Calculated properties

r2SCAN predicts that Ag<sub>7</sub>InAl<sub>8</sub>S<sub>16</sub> (space group No. 82) has a ρ<sub>calc</sub> of 3.81 g/cm3, an energy above the lowest-energy combination of other phases of 48 meV per atom and an E<sub>coh</sub> of 3.95 eV atom⁻¹.
r2SCAN gives TlGd7Mo12O48 (space group Cm) a ρ<sub>calc</sub> of 4.57 g/cm3, an energy above the lowest-energy combination of other phases of 15 meV per atom and an E<sub>coh</sub> of 6.00 eV atom⁻¹.
HSE06 predicts that Ba<sub>7</sub>La<sub>16</sub>Cu<sub>4</sub>Pt<sub>4</sub>VO<sub>40</sub> (space group No. 1) has a ρ<sub>calc</sub> of 7.29 g/cm3 and an energy above the lowest-energy combination of other phases of 103 meV per atom.
r2SCAN+rVV10 gives KCuTe<sub>2</sub> (space group No. 14) a ρ<sub>calc</sub> of 4.63 g/cm3, an energy above the lowest-energy combination of other phases of 76 meV per atom and an E<sub>coh</sub> of 3.02 eV atom⁻¹.
r2SCAN gives Ga3BN4 (space group Cm) a ρ<sub>calc</sub> of 5.77 g/cm3, an energy above the lowest-energy combination of other phases of 271 meV per atom and an E<sub>coh</sub> of 4.80 eV atom⁻¹.
r2SCAN gives Gd<sub>7</sub>YGa<sub>8</sub>O<sub>24</sub> (space group No. 8) a ρ<sub>calc</sub> of 7.91 g/cm3, an energy above the lowest-energy combination of other phases of 26 meV per atom and an E<sub>coh</sub> of 6.02 eV atom⁻¹.
r2SCAN gives LuBi<sub>3</sub>O<sub>6</sub> (space group No. 148) a ρ<sub>calc</sub> of 8.83 g/cm3, an energy above the lowest-energy combination of other phases of 67 meV per atom and an E<sub>coh</sub> of 4.68 eV atom⁻¹.
r2SCAN predicts that Ca<sub>3</sub>Ni<sub>2</sub>In<sub>3</sub> (space group No. 189) has a ρ<sub>calc</sub> of 5.09 g/cm3, an energy above the lowest-energy combination of other phases of 145 meV per atom, an E<sub>coh</sub> of 3.14 eV atom⁻¹ and a DOS(E<sub>F</sub>) of 0.76 per eV per atom.
r2SCAN+U+rVV10 gives Li<sub>4</sub>Mo<sub>3</sub>O<sub>8</sub> (space group No. 5) a ρ<sub>calc</sub> of 4.62 g/cm3 and an energy above the lowest-energy combination of other phases of 72 meV per atom.
r2SCAN gives CaHf15Ti16Al16 (space group P-3m1) a ρ<sub>calc</sub> of 7.40 g/cm3, an energy above the lowest-energy combination of other phases of 57 meV per atom, an E<sub>coh</sub> of 5.10 eV atom⁻¹ and a DOS(E<sub>F</sub>) of 0.78 per eV per atom.
r2SCAN gives U<sub>2</sub>ScNi<sub>9</sub> (space group No. 160) (spin-unpolarized) a ρ<sub>calc</sub> of 10.96 g/cm3, an E<sub>coh</sub> of 4.97 eV atom⁻¹ and a DOS(E<sub>F</sub>) of 1.022 per eV per atom.
r2SCAN predicts that BaNiSi (space group No. 14) has a ρ<sub>calc</sub> of 5.22 g/cm3, an energy above the lowest-energy combination of other phases of 15 meV per atom, an E<sub>coh</sub> of 4.31 eV atom⁻¹ and a DOS(E<sub>F</sub>) of 0.47 per eV per atom.
r2SCAN+rVV10 gives ScSbS<sub>3</sub> (space group No. 62) a ρ<sub>calc</sub> of 3.80 g/cm3, an energy above the lowest-energy combination of other phases of 1 meV per atom and an E<sub>coh</sub> of 4.51 eV atom⁻¹.
r2SCAN predicts that Ba2Ag2Te3 (space group R-3m) has a ρ<sub>calc</sub> of 5.93 g/cm3, an energy above the lowest-energy combination of other phases of 23 meV per atom and an E<sub>coh</sub> of 3.62 eV atom⁻¹.
r2SCAN gives HfPd<sub>4</sub>Au<sub>4</sub> (space group No. 139) a ρ<sub>calc</sub> of 15.59 g/cm3, an energy above the lowest-energy combination of other phases of -4 meV per atom, an E<sub>coh</sub> of 4.51 eV atom⁻¹ and a DOS(E<sub>F</sub>) of 0.20 per eV per atom.
HSE06 gives Y<sub>15</sub>Ag<sub>16</sub>SbSe<sub>32</sub> (space group No. 1) a ρ<sub>calc</sub> of 5.90 g/cm3 and an energy above the lowest-energy combination of other phases of 11 meV per atom.
r2SCAN predicts that Ag<sub>2</sub>Zn<sub>2</sub>F<sub>7</sub> (space group No. 227) has a ρ<sub>calc</sub> of 5.70 g/cm3, an energy above the lowest-energy combination of other phases of 11 meV per atom, an E<sub>coh</sub> of 3.30 eV atom⁻¹ and a DOS(E<sub>F</sub>) of 0.23 per eV per atom.
r2SCAN gives Pb<sub>3</sub>GeS<sub>4</sub> (space group No. 6) a ρ<sub>calc</sub> of 6.66 g/cm3, an energy above the lowest-energy combination of other phases of 54 meV per atom and an E<sub>coh</sub> of 3.56 eV atom⁻¹.
r2SCAN+U predicts that Mg<sub>7</sub>NiMo<sub>16</sub>O<sub>32</sub> (space group No. 5) has a ρ<sub>calc</sub> of 5.58 g/cm3 and an energy above the lowest-energy combination of other phases of 14 meV per atom.
r2SCAN+rVV10 gives K2GeBr4Cl2 (space group I4/mmm) a ρ<sub>calc</sub> of 3.52 g/cm3, an energy above the lowest-energy combination of other phases of 31 meV per atom and an E<sub>coh</sub> of 2.97 eV atom⁻¹.
Measurements on TlAgPbAs2S5 (P-1) find a density of 5.8 g/cm³ (hatchite, calculated from X-ray cell). r2SCAN+rVV10 predicts that TlAgPbAs<sub>2</sub>S<sub>5</sub> (space group No. 2) has a ρ<sub>calc</sub> of 5.78 g/cm3, an energy above the lowest-energy combination of other phases of -9 meV per atom and an E<sub>coh</sub> of 3.36 eV atom⁻¹.
In the lab, AlAsO4 (trigonal, P3121) shows a density of 3.25 g/cm³ (298 K). r2SCAN predicts that aluminium arsenate (AlAsO<sub>4</sub>) (space group No. 82) has a ρ<sub>calc</sub> of 2.80 g/cm3 and an energy above the lowest-energy combination of other phases of 13 meV per atom.
r2SCAN+U+rVV10 predicts that Mn<sub>2</sub>Sb<sub>3</sub>O<sub>6</sub>Br (space group No. 13) has a ρ<sub>calc</sub> of 5.30 g/cm3 and an energy above the lowest-energy combination of other phases of -9 meV per atom.
r2SCAN+rVV10 predicts that Bi2TeS5 (space group P21/m) has a ρ<sub>calc</sub> of 5.19 g/cm3, an energy above the lowest-energy combination of other phases of 67 meV per atom and an E<sub>coh</sub> of 3.09 eV atom⁻¹.
r2SCAN+rVV10 predicts that Ag<sub>2</sub>SnTe<sub>2</sub>S (space group No. 36) has a ρ<sub>calc</sub> of 5.82 g/cm3, an energy above the lowest-energy combination of other phases of 72 meV per atom and an E<sub>coh</sub> of 3.14 eV atom⁻¹.
r2SCAN gives MnCo<sub>8</sub> (space group No. 139) a ρ<sub>calc</sub> of 8.73 g/cm3, an E<sub>coh</sub> of 4.54 eV atom⁻¹ and a DOS(E<sub>F</sub>) of 0.58 per eV per atom.
r2SCAN+rVV10 gives ordered As<sub>2</sub>Te<sub>1.5</sub>S<sub>1.5</sub> (space group No. 8) a ρ<sub>calc</sub> of 5.04 g/cm3, an energy above the lowest-energy combination of other phases of 53 meV per atom and an E<sub>coh</sub> of 2.95 eV atom⁻¹.
r2SCAN+U predicts that delafossite copper(I) chromite has a ρ<sub>calc</sub> of 5.60 g/cm3 and an energy above the lowest-energy combination of other phases of -59 meV per atom.
r2SCAN gives Rb<sub>2</sub>MgWO<sub>2</sub>(PO<sub>4</sub>)<sub>2</sub> (space group No. 1) a ρ<sub>calc</sub> of 4.29 g/cm3, an energy above the lowest-energy combination of other phases of 6 meV per atom and an E<sub>coh</sub> of 5.46 eV atom⁻¹.
r2SCAN gives ThCr2Si2-type LaPd<sub>2</sub>As<sub>2</sub> a ρ<sub>calc</sub> of 8.51 g/cm3, an energy above the lowest-energy combination of other phases of 24 meV per atom, an E<sub>coh</sub> of 4.56 eV atom⁻¹ and a DOS(E<sub>F</sub>) of 0.30 per eV per atom.
r2SCAN predicts that PbSc<sub>16</sub>Ge<sub>15</sub>O<sub>56</sub> (space group No. 166) has a ρ<sub>calc</sub> of 5.37 g/cm3, an energy above the lowest-energy combination of other phases of 21 meV per atom and an E<sub>coh</sub> of 5.95 eV atom⁻¹.
r2SCAN+rVV10 predicts that TlAgCdTe<sub>3</sub> (space group No. 8) has a ρ<sub>calc</sub> of 6.46 g/cm3, an energy above the lowest-energy combination of other phases of 58 meV per atom and an E<sub>coh</sub> of 2.63 eV atom⁻¹.